## CO on NiAl(110) with mixed Al/Ni termination, 0.94 nm² cell
r2SCAN+rVV10//rev-vdW-DF2 results
remark: not checked against measurements
E_ads per adsorbate at 12.8 nm⁻² (average, negative = bound): -1.08 eV

## surface-bound NH3 on the (211) facet of iridium, 1.09 nm² cell
r2SCAN+rVV10//rev-vdW-DF2 results
E_ads per adsorbate at 0.9 nm⁻² (average, negative = bound): -1.63 eV
E_ads per adsorbate at 3.7 nm⁻² (average, negative = bound): -1.33 eV
E_ads per adsorbate at 5.5 nm⁻² (average, negative = bound): -1.12 eV
E_ads per adsorbate at 7.3 nm⁻² (average, negative = bound): -0.92 eV

## surface-bound NO on the (211) facet of rhodium, 1.07 nm² cell
optB88-vdW//rev-vdW-DF2 results
E_ads per adsorbate at 13.1 nm⁻² (average, negative = bound): -2.21 eV
E_ads per adsorbate at 14.1 nm⁻² (average, negative = bound): -2.10 eV
E_ads per adsorbate at 16.9 nm⁻² (average, negative = bound): -1.68 eV

## surface-bound NH3 on the (10-11) facet of ruthenium, 0.93 nm² cell
r2SCAN+rVV10//rev-vdW-DF2 results
E_ads per adsorbate at 1.1 nm⁻² (average, negative = bound): -1.32 eV
E_ads per adsorbate at 2.2 nm⁻² (average, negative = bound): -1.24 eV
E_ads per adsorbate at 3.2 nm⁻² (average, negative = bound): -1.15 eV
E_ads per adsorbate at 4.3 nm⁻² (average, negative = bound): -1.05 eV
E_ads per adsorbate at 5.4 nm⁻² (average, negative = bound): -0.94 eV
E_ads per adsorbate at 6.5 nm⁻² (average, negative = bound): -0.85 eV